Q: What does rev-vdW-DF2//r2SCAN+rVV10 give for SiCl2 adsorbed on Si(100)-(2×1), with one H on each dimer atom (coverage 0.85 per nm², intact) (remark: not checked against measurements; at best metastable, as a reacted form is lower in r2SCAN+rVV10)?
A: The adsorption energy (negative if bound) is -0.55 eV.

Task: estimate the r²SCAN result for the wurtzite polymorph of GaN (stress-free).
Answer: static relative permittivity εr normal to c at constant strain 9.61 and static dielectric constant along c at fixed strain 10.63

Q: What does r2SCAN ΔSCF on r2SCAN+rVV10 geometries give for a C atom (bonded to 3 H and Si; one of 6 alike) of intact adsorbed SiMe3(NHSiMe3) on clean (1̄11) face of HfO₂ in the monoclinic phase (coverage 0.76 per nm²) (remark: not checked against measurements; at best metastable, as a reacted form is lower)?
A: The core-level C 1s binding-energy shift (relative to C bonded to 3 H and Si in gaseous SiMe3(NHSiMe3)) is 0.26 eV, the initial-state part of the C 1s shift (relative to C bonded to 3 H and Si in gaseous SiMe3(NHSiMe3)) is 1.15 eV and the final-state (screening) part of the C 1s shift (relative to C bonded to 3 H and Si in gaseous SiMe3(NHSiMe3)) is -0.89 eV.

Task: estimate the ωB97M-V/SMD//B3LYP-D4 with 12 explicit outer waters result for [Sc(OH)₃(H₂O)₃] in water (octahedral, singlet).
Answer: average total charge on the outer waters (IAO analysis) 0.04 e

Q: What does r²SCAN give for an O atom (bonded to 2 Ga and 2 Zn; to 2 Ga and 1 Zn without the defect; 2.60 Å from the defect) at interstitial H (charge -1; as H on metal; nearest metals Zn at 1.6 Å, Zn at 1.9 Å, Ga at 2.2 Å, Ga at 3.0 Å and Ga at 3.1 Å) in Ga-Zn-O in the amorphous phase (Ga:Zn at. ratio 1:1) (remark: not checked against measurements; a learned potential made the glass; usually not the lowest form at this charge; without the cell's charged background, about 0.2 eV higher per unit of positive charge; with the core hole its sign may differ)?
A: The initial-state oxygen 1s core-electron binding energy minus its mean value in the film without defects is 0.38 eV and the change in the atom's initial-state O 1s binding energy on introducing the defect is -0.17 eV.

Task: estimate the HSE06 on r2SCAN geometries result for an In atom (bonded to 6 O; 3.82 Å from the defect) at interstitial H (charge -1; as H on metal; nearest metals In at 1.8 Å, In at 2.1 Å, Zn at 2.2 Å, Zn at 2.8 Å and Ga at 3.0 Å) in a-In–Ga–Zn–O with cation ratio In:Ga:Zn = 4:1:1 (remark: such values missed their lab check, which had only other elements; a learned potential made the glass; the structure isn't a minimum in HSE06; usually not the lowest form at this charge).
Answer: indium-115 quadrupolar coupling C_Q -250 MHz

Task: estimate the PBEsol ΔSCF on r2SCAN+rVV10 geometries result for an O atom (bonded to 2 O, and to Ir of the surface) of intact adsorbed O3 on clean (111) surface of iridium (coverage 0.98 per nm²) (remark: at best metastable, as a reacted form is lower).
Answer: binding energy Eb of the oxygen 1s level with respect to the Fermi energy after calibration to one experimental line 532.97 eV

Q: What does PBE0-D3(BJ)//ωB97X-D3(BJ) give for a ligand-exchange intermediate for In(CH₃)₃(g) + AlH₃(g) → InH(CH₃)₂(g) + AlH₂(CH₃)(g) (singlet, with both the old and the new bonds) (remark: not checked against measurements)?
A: The relative enthalpy at 298 K (vs. separated reactants) is -114.8 kJ/mol.

Task: estimate the ωB97M-V//r2SCAN+rVV10 result for CF₂ on free-standing monolayer MoS₂ with 1/16 of the top-layer S atoms removed (coverage 0.72 per nm², intact) (remark: not checked against measurements).
Answer: adsorption energy (negative if bound) -1.93 eV

Q: What does r2SCAN molecular dynamics give for the recoil ejection of Cu from the surface of clean Cu(111) + 1.5 F/nm² (kick along the outward normal to the Cu atom, which has 9 Cu-Cu and 1 Cu-F bonds to the surface and lies 1.40 Å below the highest atom, 0.66 nm² cell at 0 K, one trajectory after a recoil of 5.706 eV) (remark: may be off, as the trajectory didn't conserve energy well)?
A: The force on Cu at 121.97 fs (positive back toward the surface) is 0.84 eV/Å and the force on Cu at 154.66 fs (positive back toward the surface) is 0.40 eV/Å.

Q: What does PBE0-D3(BJ)/SMD//B3LYP-D4 give for the aqueous cleavage of the Si-Ge bond of SiH2(GeH3)-GeH3 (a cluster model of SiGe) by acid hydrolysis with H3O⁺ (3 further explicit waters, etchant at 1 mol/L, direct path with no adduct) (remark: this method missed its lab check; probably too high, as the hydronium must stay beside the bond; ωB97M-V's barriers for Ge and SiGe are far above those from measured etch rates)?
A: The Gibbs free energy of activation ΔG‡ at 25 °C for the greatest climb from the reactants or any previously reached minimum is 163.1 kJ/mol and the log10 k (Eyring, per bond, k in s⁻¹, 25 °C, 1 M etchant) is -15.8.

Q: What does r2SCAN-D4/SMD//B3LYP-D4 with no outer waters give for complex formation in water (HF + [MoO₃F(OH)]²⁻ → [MoO₃F₂(H₂O)]²⁻) (remark: not checked against measurements, and ωB97M-V/SMD's mean absolute error on binding constants is 8.1 log units)?
A: The log K at 25 °C is 5.7.

Task: estimate the PBEsol result for wz-GaN with a cation-site In concentration of 4.17% (stress-free, one quasi-random Ga46In2N48 cell) (remark: not checked against measurements).
Answer: static relative permittivity εr normal to c at constant strain 10.27 and static dielectric constant along c at fixed strain 11.37

Q: What does transition-state theory on r2SCAN-D4//PBE0-D3(BJ) give for the gas-phase reaction SiHCl3 + HF → SiFCl3 + H2 (remark: not checked against measurements; the barrier from the reactants' complex may be much higher)?
A: The log10 of the reaction frequency per molecule (s⁻¹) in 100 Pa of co-reactant at 200 °C is -10.4, the log10 of the reaction frequency per molecule (s⁻¹) in 100 Pa of co-reactant at 300 °C is -8.0 and the log10 of the reaction frequency per molecule (s⁻¹) in 100 Pa of co-reactant at 400 °C is -6.3.

Task: estimate the HSE06 result for wz-ZnO with a cation-site Ca concentration of 4.17% (stress-free, one quasi-random Zn46Ca2O48 cell) (remark: not checked against measurements).
Answer: static relative permittivity εr normal to c at constant strain 8.10 and static dielectric constant along c at fixed strain 9.10

Q: What does rev-vdW-DF2//r2SCAN+rVV10 give for the reaction SnCl4* → Sn vacancy + SnCl4(g) at a top Sn atom (originally bonded to 5 O and 1 F) on fluorinated rutile SnO2(110), with 9.3 F per nm² (1.29 nm² cell) (remark: not checked against measurements; a state may be metastable; sensitive to the slab's thickness; the last uptake includes an O atom's return to its site)?
A: The desorption energy of the volatile etch product is 1.11 eV.

Task: estimate the ωB97M(2)//PBE0-D3(BJ) result for the gas-phase reaction CHCCHCCHCHO → CHCCHCCH + HCO (remark: not checked against measurements).
Answer: reaction enthalpy at 298 K 295.4 kJ/mol

Task: estimate the harmonic transition-state theory on r2SCAN+rVV10//rev-vdW-DF2 result for SiBr₂I₂* → SiBrI₂* + Br* on the Si-terminated TaSi₂(101̄2) surface (remark: the same calculation in rev-vdW-DF2 missed its lab check on barriers; the path may rise further; only an estimate, as no saddle converged; further bonds break past the saddle).
Answer: log10 k_fwd (s⁻¹) at 200 °C 9.0, log10 k_fwd (s⁻¹) at 300 °C 9.7, log10 k_fwd (s⁻¹) at 400 °C 10.1, log₁₀(k_−1/s⁻¹), reverse step, per site with θ = 1 for each reacting adsorbate, T = 300 °C -4.1 and log10 of the fraction of gas-phase collisions with the surface that lead to reaction at 300 °C -2.5

Task: estimate the r²SCAN result for the Al-As pair (Al_Si–As_Si) in alpha-quartz silicon dioxide (space group P3₂21) (charge 0, C1 symmetry, local vibrational mode: the only one, mostly of atoms other than the defect's Al, in a phonon gap) (remark: its lab check passed, but had no case like this).
Answer: harm. freq. 991 1/cm

Task: estimate the ωB97M-V//ωB97X-D3(BJ) result for the gas-phase ion-pair formation e⁻ + OsOCl4 → OsOCl3⁺ + Cl⁻ + e⁻ (remark: not checked against measurements).
Answer: 0 K thermochemical threshold energy 8.08 eV

Task: estimate the r2SCAN on r2SCAN+rVV10 geometries result for a B atom (in BF2; bonded to 2 F, and to Co of the surface) of reacted BF3 (split into BF2 (on Co) and F (on Si)) on clean Si-Co-Si trilayer-terminated CoSi₂(111) (coverage 0.91 per nm²) (remark: other products may be lower).
Answer: net Bader charge of the boron atom in the ground state 1.53 e, final-state partial charge on B from Bader analysis, including the charge of the core hole 1.01 e and increase in the adsorbate's Bader electron population with the core hole (an overestimate of the charge transfer) 1.15

Q: What does rev-vdW-DF2 give for the transition state for diffusion of N into the Si-terminated hexagonal MoSi2(10-11) surface (1.4 N atoms/nm², between its most stable site on the surface and that up to 2.15 Å deep)?
A: The largest atomic displacement in the host lattice is 1.01 Å and the energy cost of distorting the host lattice is 0.89 eV.

Q: What does PBEsol + Landauer transport give for the CsCl-type NiAl(110)/12.1 Cl atoms per nm²/CsCl-type NiAl(110) junction (listed from the bottom up, close-packed rows parallel) (remark: the same calculation in r2SCAN missed its lab check on sharp joins of pure metals; an idealized interface; a lower structure may exist)?
A: The resistance-area product is 53.7 fΩ m², the 1 − T̄ (T̄ = mean electron transmission probability) is 98.2 % and the area-normalized Landauer conductance is 0.01830 ×10¹⁵ S/m².

Task: estimate the LAK on r2SCAN geometries result for As-doped Si₃Ge (P-4m2, 3.12% of Ge sites substituted, 3.8×10²⁰ cm⁻³) (ordered alloy, periodic array of neutral dopants, at the undoped r2SCAN lattice, no spin-orbit coupling) (remark: the same calculation in HSE06 missed its lab check).
Answer: calculated Δ(EC − EV) of the pristine host with the same density n of jellium-compensated electrons 0.003 eV